Calculated properties

r2SCAN+rVV10 gives atomic O adsorbed on α-cristobalite SiO2(101) with 4.9 NH2 per nm² (θ = 0.61 nm⁻²) (remark: the surface is metastable, as it has a lower form; at best metastable, as a reacted form is lower in r2SCAN+rVV10) a shortest bond from adsorbate O to surface N of 1.40 Å and a shortest hydrogen bond (N-H···O, from the surface's H to the acceptor) of 1.88 Å.

r2SCAN+rVV10 gives atomic O adsorbed on GaN(0001) where three quarters of the top Ga atoms bear NH2 and one quarter bear NH3 (θ = 0.95 nm⁻²) (remark: the slab has an unscreened polarization field) a shortest bond from adsorbate O to surface N of 1.41 Å and a shortest hydrogen bond (N-H···O, from the surface's H to the acceptor) of 1.43 Å.